First-principles data

Sr₃TaN₃ (space group Cmcm) by MACE-MPA-0 (machine-learned potential) → bulk modulus B 67 GPa
Fe3CoNi (space group Cmcm) by DFT (PBEsol) → bulk modulus B 200 GPa
Hf4AsGaN2 (space group P-6m2) by DFT (PBEsol) → bulk modulus B 177 GPa
Ba2CaSe3 (space group P-3m1) by DFT-LDA → bulk modulus B 48 GPa
Ga₄P₃Bi (space group R3m) by DFT (PBEsol) → bulk modulus B 65 GPa
AgIn₂Ga₃S₄Se₄ (space group P2) by DFT (PBEsol) → bulk modulus B 37 GPa
MgPtZn (space group Amm2) by PET-MAD-S 1.6 (machine-learned potential) → bulk modulus B 113 GPa
Zr₃AgZn₂ (space group P4mm) by MACE-MPA-0 (machine-learned potential) → bulk modulus B 90 GPa
CoPt5Ni2 (space group I4/mmm) by DFT (PBEsol) → bulk modulus B 262 GPa
BaSrPBr (space group R3m) by PET-OMAD-S (machine-learned potential) → bulk modulus B 29 GPa
MnCN₂ (space group P6̄m2) by DFT (PBEsol) → bulk modulus B 100 GPa
PtCu₂Al (space group F4̄3m) by HSE06 hybrid DFT → bulk modulus B 166 GPa
Zr₈Pd (space group I4/mmm) by DFT (PBEsol) → bulk modulus B 105 GPa
Rb2K2SeS (space group Pmn21) by DFT (PBEsol) → bulk modulus B 19 GPa
B₂CSe (space group I4̄2d) by MACE-MPA-0 (machine-learned potential) → bulk modulus B 202 GPa
Cd3HgZn3Te7 (space group R3m) by PET-MAD-S 1.6 (machine-learned potential) → bulk modulus B 41 GPa
PbGe7 (space group I-42m) by DFT-LDA → bulk modulus B 64 GPa
Li7O2I3 (space group I4/mmm) by MACE-MPA-0 (machine-learned potential) → bulk modulus B 11 GPa
Ti₅Cu (space group Cmmm) by PET-OMAD-S (machine-learned potential) (remark: doubtful: it relaxed to a cell whose proportions differ from the given one's by over 8%) → bulk modulus B 108 GPa
3C-SiC (space group F-43m) by PET-OMAD-S (machine-learned potential) → bulk modulus B 213 GPa; vs observed: bulk modulus 224 GPa (β (cubic))
NbRuPtAl (space group I-4m2) by SevenNet-l3i5 (machine-learned potential) → bulk modulus B 209 GPa
MgZn₃SeTe₂S (space group Pm) by DFT (PBEsol) → bulk modulus B 52 GPa
Ba₂Rh₂Si₃Ge₃ (space group C2) by DFT (PBEsol) → bulk modulus B 94 GPa
Au₂In (space group Fd3̄m) by DFT (PBEsol) → bulk modulus B 112 GPa
HfTi₂Hg₃ (space group P4/mmm) by PET-OMat-S (machine-learned potential) → bulk modulus B 107 GPa
Ba₄SeTe₃ (space group Cmmm) by DFT (PBEsol) → bulk modulus B 34 GPa
LaCuZn₂Al (space group Imm2) by DFT (PBEsol) → bulk modulus B 84 GPa
MgPd₂Ga (space group P4/mmm) by HISS (remark: doubtful: it relaxed to a cell whose proportions differ from the given one's by over 8%) → bulk modulus B 132 GPa
Hg₇S₄Te₃ (space group R3m) by PET-OMat-S (machine-learned potential) → bulk modulus B 40 GPa
Zr2SiP3 (space group P-4m2) by MACE-MPA-0 (machine-learned potential) → bulk modulus B 147 GPa
Sc4PSb3 (space group Cmmm) by HSE06 hybrid DFT → bulk modulus B 78 GPa
TaNbMoPd (space group F4̄3m) by MACE-MPA-0 (machine-learned potential) → bulk modulus B 224 GPa